First-principles data

Formula & Space group & Case & Theory & Remark & IP [eV] \\
\hline
orthorhombic NaBi$_{3}$O$_{4}$Br$_{2}$ (1 1 0) & Amm2 & 5.9 Å thick film & DFT-r2SCAN & - & 5.14 \\
cubic Cs$_{2}$AgGaCl$_{6}$ (1 1 0) & Fm$\bar{3}$m & 10.8 Å thick film & DFT-PBEsol & - & 6.39 \\
SrSO3 & P21/m & (010) surface, 5.3 Å film & DFT (LDA) & - & 6.03 \\
Ag2CdSiS2Se2 & Fmm2 & (110) surface, 14.1 Å film & DFT-r2SCAN & - & 6.06 \\
orthorhombic K$_{2}$PdF$_{3}$Br (0 1 0) & Amm2 & 9.9 Å thick film & GAM & - & 5.09 \\
tetragonal BeZnS$_{2}$ (1 1 0) & I$\bar{4}$2d & 5.4 Å thick film & DFT-r2SCAN & - & 6.63 \\
C3NH5Br & - & I substituting for Br in a sheet, 1 in 4 & r²SCAN+D3(BJ)-ATM & doubtful: the cell isn't fully relaxed & 6.80 \\
rhombohedral ordered Mg$_{0.25}$Cd$_{0.5}$Hg$_{0.25}$Te (11$\bar{2}$0) & R3m & 6.9 Å thick film & DFT-PBEsol & - & 5.23 \\
trigonal NaIrS$_{2}$ (11$\bar{2}$0) & P$\bar{3}$m1 & 7.3 Å thick film & SCAN+rVV10 & - & 4.68 \\
rutile MgF2 & P42/mnm & (100) surface, 13.9 Å film & DFT-HSE06 & - & 11.14 \\
BaMg2P2O8 & P-3 & (10-11) surface, 12.0 Å film & BEEF-vdW & - & 6.56 \\
trigonal CaMg$_{5}$P$_{4}$ (11$\bar{2}$0) & P$\bar{3}$m1 & 8.4 Å thick film & DFT-PBEsol & - & 4.40 \\
hexagonal ordered Na$_{0.5}$Li$_{0.5}$O (11$\bar{2}$0) & P6$_{3}$/mmc & 6.6 Å thick film & WC & - & 3.36 \\
orthorhombic Sr$_{2}$ZnPBi (1 0 0) & Cmc2$_{1}$ & 8.8 Å thick film & DFT-HSE06 & - & 3.68 \\
hexagonal ordered Sn$_{0.5}$Ge$_{0.5}$ (0001) & P6$_{3}$/mmc & H-terminated 14.1 Å slab & r²SCAN+D3(BJ) & - & 4.52 \\
Sr2ZnPAs & Cmc21 & (110) surface, 4.1 Å film & DFT-r2SCAN & - & 3.18 \\
MnAs2F12 & - & neutral F vacancy (site 5 of 6) in a sheet, 45-atom cell & HISS & - & 8.49 \\
pyrite lithium superoxide (0 0 1) & - & 9.6 Å thick film & DFT-r2SCAN & - & 5.09 \\
AgZn$_{2}$GaS$_{4}$ & - & (100) film, ~11 Å thick ({110} of the parent tetragonal lattice), outermost S replaced by O & SOGGA & - & 6.46 \\
orthorhombic Ag$_{2}$SnSSe$_{2}$ (0 1 0) & Cmc2$_{1}$ & 3.6 Å thick film & DFT (LDA) & - & 5.54 \\
tetragonal MgZrN$_{2}$ (1 1 0) & I4$_{1}$/amd & 4.7 Å thick film & DFT-PBEsol & - & 3.69 \\
monoclinic KCuH$_{2}$ (1 1 0) & C2/m & 4.2 Å thick film & DFT-PBEsol & - & 3.44 \\
tetragonal ordered Cs$_{0.2}$Rb$_{0.8}$Br (1 1 0) & I4/mmm & 6.9 Å thick film & mBEEF & - & 6.20 \\
orthorhombic scandium(III) sulfide (0 0 1) & Fddd & 10.9 Å thick film & DFT-r2SCAN & - & 5.84 \\